Simulation summary

(dimethylamino)trimethylsilane adsorbed on clean Ti(0001), associative (non-dissociative) adsorption at 0.84 nm⁻²
functional: vdW-DF2
remark: the same calculation in r2SCAN+rVV10 missed its lab check; at best metastable, as a reacted form is lower in r2SCAN+rVV10
adsorption energy, defined as E(adsorbate/surface) − E(surface) − E(free adsorbate): -0.85 eV

layered hexagonal GaN doped with 33.3 cat% Y, held flat, in-plane cell vectors of the wurtzite phase's (0001) plane scaled by +3% biaxial strain, one special quasi-random Ga$_{32}$Y$_{16}$N$_{48}$ cell
functional: HSE06 on r2SCAN+rVV10 geometries
remark: this method missed its lab check
theoretical VBM–CBM gap (counting any defect levels): 2.3 eV

gas-phase dissociation Rh(CNMe) → Rh + CNMe, CNMe: methyl isocyanide
functional: ωB97M-V//ωB97X-D3(BJ)
remark: not checked against measurements; a ground state's spin is unsure; an atom's spin-orbit lowering may be too small
bond dissociation energy at 0 K: 2.11 eV

orthorhombic Hf0.5Zr0.5O2 between W(001) electrodes, O atom (bonded to 2 Hf at 2.10 to 2.14 Å and 2 W at 2.17 Å; 1.5 Å into the orthorhombic Hf0.5Zr0.5O2 from the electrode's outer plane that the polarization points towards) in a stack
functional: r2SCAN ΔSCF
remark: atoms' shifts narrowly missed their lab check; one small model of the interface; the oxide's binding energies are probably too high
O 1s XPS peak position in binding energy (E$_{F}$ = 0, calibrated to one measured peak): 531.18 eV

non-crystalline Ga-Zn oxide of metal composition Ga:Zn = 5:1, Ga atom (neighbours O at 1.82, 1.83 and 1.89 Å; nearest metal Ga at 2.66 Å; 4.67 Å from the defect) with the most spin in its sphere at an O vacancy holding one H (charge 0; as H on metal; the missing O was bonded to 2 Ga and 2 Zn; nearest metals Zn at 1.8 Å, Ga at 1.9 Å, Zn at 2.2 Å, Ga at 2.3 Å and Ga at 3.2 Å)
functional: r²SCAN
remark: not checked against measurements; a learned potential made the glass; this method's Ga and In couplings were 30 to 70% too small in two measured radicals; the isotropic part lacks core polarization; this form is never the stable one in HSE06
⁶⁹Ga isotropic hyperfine coupling constant: 1588 MHz
principal ⁶⁹Ga hyperfine coupling constant of smallest magnitude: 1514 MHz
⁶⁹Ga hyperfine coupling A$_{yy}$ (intermediate-magnitude principal value): 1520 MHz
⁶⁹Ga hyperfine coupling A$_{zz}$ (largest-magnitude principal value): 1730 MHz

incoming H atom adsorbed on Ru(0001) with 12.6 O per nm² already on the surface, 1.59 nm² surface supercell
functional: r2SCAN+rVV10//rev-vdW-DF2
remark: the same calculation in rev-vdW-DF2 missed its lab check on clean surfaces; the clean surface's cell may differ in width
shift in adsorption energy vs. the clean surface (positive if weaker): 0.49 eV

ZrO2 [P42/nmc], interstitial Ru, with the pure elements as reservoirs
functional: r2SCAN with HSE06 band edges
remark: a lower state may be missing; not checked against measurements
E$_{form}$ (E$_{F}$ at midgap): 3.27 eV
q minimizing the formation energy E$_{f}$(q) at E$_{F}$ = E$_{g}$/2 above the VBM: 2 e

shorted capacitor of (0001)-oriented wurtzite-type AlN with (001)-oriented, NbO$_{2}$-terminated SrNbO$_{3}$ electrodes, 8 cation planes thick, cubic perovskite SrNbO3 strained to fit the film, abrupt single-domain model, at the interface that the polarization points toward
functional: r2SCAN+rVV10
remark: not checked against measurements; the electrode is strained by up to 5.7%; an electrode reconstructed
vertical distance between the outermost film cations and the electrode's surface plane: 2.35 angstrom
buckling Δz of the first electrode plane: 1.40 angstrom
Bader charge summed over the near half of the electrode, per interface area: -5.67 e/nm²
⟨q$_{Bader}$⟩ of the film's outermost N atoms: -2.39 e
max. height of film N above the film's terminating cation layer: -0.52 angstrom